Compound  Space group  System  Functional  Remark  Result
B4 ZnO  -  Te incorporated on the O sublattice, charge 0, atom: O with 5 Zn at 2.00 to 2.59 Å, 5.1 Å from the defect  r2SCAN ΔSCF  such values missed their lab check  core-level O 1s binding-energy shift (relative to the perfect crystal) 0.05 eV; initial-state part of the O 1s shift (relative to the perfect crystal) 0.15 eV; final-state (screening) part of the O 1s shift (relative to the perfect crystal) -0.10 eV
WC  P-6m2  suspended (0001)-oriented film, 2.41 nm in thickness,, 17 atomic layers thick, W-terminated top and bottom, current in the [1-100] direction at 300 K  PBEsol on rescaled r2SCAN geometries  not checked against measurements  ballistic conductance per width 10.9 G₀/nm; ballistic conductance per cross-sectional area 0.352 ×10¹⁵ S/m²; ratio to the bulk's ballistic conductance per area 1.16; ratio to the bulk's conductivity (at the same constant relaxation time) 1.16
reaction of Si(NH2)3-N(SiH3)2 (Si3N4 cluster model) with two HF in water to break the Si–N bond  -  3 extra explicit H2O, [preassociated etchant] = 1 M, associative alternative to the lowest-energy path found  ωB97M-V/C-PCM//B3LYP-D4  this method missed its lab check; ωB97M-V's Si-N barriers are far below those from measured etch rates  Gibbs energy barrier at 25 °C (largest rise from the reactants or any minimum reached first) 100.8 kJ/mol
TaC  Fm-3m  Cu incorporated on the C sublattice, chemical potentials bounded by the elemental phases or spontaneous vacancy formation, competing compounds not considered  RPBE on r2SCAN geometries  not checked against measurements  solution energy (Ta-rich, Cu from bulk Cu) 2.84 eV; solution energy (C-rich, Cu from bulk Cu) 3.25 eV
gas-phase negative ion formation via e⁻ + Cl2O → ClO⁻ + Cl  -  -  CCSD(T)//ωB97X-D3(BJ)  not checked against measurements  thermochemical threshold energy at 0 K -0.83 eV
zinc-blende Ge0.5Si0.5  F-43m  Bi incorporated on the Si sublattice, ordered approximant, net defect charge +1 e, 1×10²⁶ defects/m³, e-ph scattering omitted  HSE06 (partly with r2SCAN force constants) + T-matrix and Boltzmann transport  the same calculation in r2SCAN missed its lab check on dopants that give free carriers; from a small supercell, whose images affect the defect strongly; the real, disordered material conducts heat much less well  lattice thermal conductivity at 300 K (free paths limited by boundaries to 20 nm) 8.24 W/(m K); lattice thermal conductivity at 300 K (free paths limited by boundaries to 100 nm) 16.7 W/(m K); lattice thermal conductivity at 300 K (free paths limited by boundaries to 1000 nm) 26.1 W/(m K)
solid C8H22Cl2Ge3N2 (SMILES [CH3][Ge]([CH3])([CH3])[N]1CC[N]([Ge]([CH3])([CH3])[CH3])[Ge]1([Cl])[Cl])  -  molecular crystal, space group Pbcn, 4 formula units per primitive cell, hypothetical packing copied from the Si analogue  rev-vdW-DF2  this method missed its lab check on differences between like compounds; this functional's sublimation energies depend on the pseudopotentials  static sublimation energy (no vibrations) 106.7 kJ/mol; sublimation enthalpy at 298 K (estimated as the static energy minus 2RT) 101.8 kJ/mol; energy to separate the crystal into unrelaxed molecules 112.6 kJ/mol; energy change of a free molecule on relaxing from its shape in the crystal -5.9 kJ/mol
non-crystalline Si3N4 with 4.3 surface NH2 and 4.3 surface NH per square nanometer  -  reaction N-H* + Mo(MeCp)(CO)2(NO) → N-Mo(CO)2(NO)* + MeCpH (Mo(MeCp)(CO)2(NO) = dicarbonyl(methylcyclopentadienyl)(nitrosyl)molybdenum) at a full inhibitor layer of acetylacetone (enol) (bound by Hacac + NH2* → C5H7O2* + NH3; 3.4 per nm²), 1.16 nm² periodic slab model  optB88-vdW//r2SCAN+rVV10  not checked against measurements; from a constrained structure, not a true saddle; its edge-sharing tetrahedra may be unusually reactive; one patch of a glass that a learned potential made; the slab has a lower form  transition-state energy (relative to the separated reactants) 5.01 eV; activation barrier (from the adsorbed state) 5.83 eV; shift of the transition-state energy by the inhibitor (inhibited less uninhibited surface, each at its best site) 4.56 eV